Compound, Symmetry, Method, Result, lab value
LiY2CuSe4, R3m, r²SCAN, mass per unit volume 5.05 g/cc; energy above the lowest-energy combination of other phases 13 meV per atom; cohesion energy 4.66 eV atom⁻¹, -
Rb₂Hg₂PdI₈, "C2/m, no. 12", r2SCAN+rVV10, mass per unit volume 5.59 g/cc; energy above the lowest-energy combination of other phases 5 meV per atom; cohesion energy 2.23 eV atom⁻¹, -
CuBe₂AlO₄, "R3̄m, no. 166", r2SCAN+U, mass per unit volume 4.31 g/cc, -
ordered LiPt₂Ge₀.₅Si₀.₅, "P4/mmm, no. 123", r2SCAN+rVV10, mass per unit volume 13.97 g/cc; energy above the lowest-energy combination of other phases 21 meV per atom; cohesion energy 5.24 eV atom⁻¹; total DOS at the Fermi energy 0.21 per eV per atom, -
CaSO₃, "P2₁/c, no. 14", r²SCAN, mass per unit volume 2.94 g/cc; energy above the lowest-energy combination of other phases 50 meV per atom; cohesion energy 5.06 eV atom⁻¹, -
LiEuN, "P4₂/mmc, no. 131", r²SCAN, mass per unit volume 5.82 g/cc; energy above the lowest-energy combination of other phases 21 meV per atom; cohesion energy 3.62 eV atom⁻¹; total DOS at the Fermi energy 0.25 per eV per atom, -
Mg₃TeSe₂, "Cmcm, no. 63", r2SCAN+rVV10, mass per unit volume 4.46 g/cc; energy above the lowest-energy combination of other phases 41 meV per atom; cohesion energy 3.51 eV atom⁻¹, -
C15b NdMgNi₄, -, r²SCAN, mass per unit volume 7.71 g/cc; energy above the lowest-energy combination of other phases -34 meV per atom; total DOS at the Fermi energy 0.56 per eV per atom, -
SeO2, P212121, r2SCAN+rVV10, mass per unit volume 4.26 g/cc; energy above the lowest-energy combination of other phases 24 meV per atom; cohesion energy 3.53 eV atom⁻¹, "SeO2 (downeyite, P42/mbc): density 4.161 g/cm³ (X-ray)"
TaNiB₂, "Pnma, no. 62", r²SCAN, mass per unit volume 11.46 g/cc; energy above the lowest-energy combination of other phases -49 meV per atom; cohesion energy 6.92 eV atom⁻¹; total DOS at the Fermi energy 0.21 per eV per atom, TaNiB2 (phase not stated): density 10.1 g/cm³
LiGaSe₂, "P3m1, no. 156", r2SCAN+rVV10, mass per unit volume 4.30 g/cc; energy above the lowest-energy combination of other phases 143 meV per atom; cohesion energy 3.41 eV atom⁻¹, "LiGaSe2 (Pna21): density 4.24 g/cm³ (single crystal, calculated from X-ray cell)"
LiScGeO₄, "P4₁22, no. 91", r²SCAN, mass per unit volume 4.26 g/cc; energy above the lowest-energy combination of other phases 27 meV per atom; cohesion energy 5.65 eV atom⁻¹, -
Rb₂Zr₃Pd₉P₇, "P6̄, no. 174", r2SCAN+rVV10, mass per unit volume 7.57 g/cc; energy above the lowest-energy combination of other phases 59 meV per atom; cohesion energy 4.81 eV atom⁻¹; total DOS at the Fermi energy 0.47 per eV per atom, -
AlVO₄, "I4̄, no. 82", r2SCAN+U, mass per unit volume 1.94 g/cc; energy above the lowest-energy combination of other phases 40 meV per atom, -
Rb₃Al₁₁O₁₈, "P3̄m1, no. 164", r2SCAN+rVV10, mass per unit volume 3.70 g/cc; energy above the lowest-energy combination of other phases 54 meV per atom; cohesion energy 6.08 eV atom⁻¹, -
Mg₁₄Rh₆IrCu₂₁, "P1, no. 1", r²SCAN, mass per unit volume 6.79 g/cc; energy above the lowest-energy combination of other phases 19 meV per atom; cohesion energy 3.67 eV atom⁻¹; total DOS at the Fermi energy 0.43 per eV per atom, -
WReCo₂P₂, "Pmn2₁, no. 31", r²SCAN, mass per unit volume 12.86 g/cc; cohesion energy 5.62 eV atom⁻¹; total DOS at the Fermi energy 0.48 per eV per atom, -
Al6HfTcSi16O42(O2)3, P1, r2SCAN+rVV10, mass per unit volume 3.13 g/cc; energy above the lowest-energy combination of other phases 113 meV per atom; cohesion energy 6.35 eV atom⁻¹, -
SrPdSe, Cmcm, r²SCAN, mass per unit volume 6.16 g/cc; energy above the lowest-energy combination of other phases 252 meV per atom; cohesion energy 4.14 eV atom⁻¹, -
Na₂TlVO₄, "I4̄2m, no. 121", r²SCAN, mass per unit volume 4.93 g/cc; energy above the lowest-energy combination of other phases 11 meV per atom; cohesion energy 4.64 eV atom⁻¹, -
Mo₃NiGe₃Si, "R3, no. 146", r²SCAN, mass per unit volume 8.47 g/cc; energy above the lowest-energy combination of other phases 162 meV per atom; cohesion energy 4.85 eV atom⁻¹; total DOS at the Fermi energy 0.49 per eV per atom, -
Ti₃BN, "Pmn2₁, no. 31", r²SCAN, mass per unit volume 4.81 g/cc; cohesion energy 6.21 eV atom⁻¹; total DOS at the Fermi energy 0.532 per eV per atom, -
anti-ThCr2Si2-type La₂BiO₂, -, r2SCAN+rVV10, mass per unit volume 7.39 g/cc; energy above the lowest-energy combination of other phases -87 meV per atom; cohesion energy 6.30 eV atom⁻¹; total DOS at the Fermi energy 0.15 per eV per atom, -
Y2Mo3N6, P63/mcm, r²SCAN, mass per unit volume 7.03 g/cc; energy above the lowest-energy combination of other phases -64 meV per atom; cohesion energy 6.06 eV atom⁻¹, -